Calculated properties

Formula  System  Method  Remark  Quadrupole coupling C_Q of ⁶⁷Zn [MHz]
low-density non-crystalline InGaZnO4 (mass density 5.24 g/cm³)  Zn atom (bonded to 4 O; 3.89 Å from the defect) at interstitial H (charge -1; as a hydroxyl; nearest metals Ga at 2.4 Å, Zn at 2.5 Å, Zn at 2.5 Å, In at 2.6 Å and In at 3.1 Å)  HSE06 on r2SCAN geometries  such values missed their lab check; a learned potential made the glass; metals trap two of the electrons, and in HSE06 such forms are almost never as stable as charge +1; includes a lasting rearrangement of the glass  29.7